[PBEsol] Zr6AlTe2 [P-62m]: compression modulus = 118 GPa
[r2SCAN+rVV10] NbBr4Cl [#2]: compression modulus = 13 GPa
[r2SCAN] BeHf6N4 [#12]: compression modulus = 207 GPa
[r2SCAN] Ta24NbW7 [#69]: compression modulus = 222 GPa
[PBEsol] La3Cr2N6 [#139]: compression modulus = 177 GPa
[r2SCAN+rVV10] CaCoOSe [#186]: compression modulus = 73 GPa
[r2SCAN+rVV10] KCaPt6B2 [#191]: compression modulus = 167 GPa
[r2SCAN+U] La15Cu16SnO48 [#1]: compression modulus = 168 GPa
[r2SCAN] Zr3Co8Cu [#160]: compression modulus = 164 GPa
[r2SCAN] Zr15TaO32 [#1]: compression modulus = 204 GPa
[r2SCAN+rVV10] Y3Fe2Ru4 [P-1]: compression modulus = 148 GPa
[PBEsol] ZnSiBiSb [R3m]: compression modulus = 49 GPa
[r2SCAN] NiMn31N32 [#139]: compression modulus = 207 GPa
[r2SCAN] ordered GdGa0.875Al0.125O3 [#2]: compression modulus = 198 GPa
[r2SCAN+U] AcVO4 [#14]: compression modulus = 98 GPa
[r2SCAN] Sc7Co2Te2 [#44]: compression modulus = 74 GPa